DFT results

compound; symmetry; theory; volume [Å³ per atom]
Rb6ClBr5; C2/m, monoclinic; r2SCAN; 34.4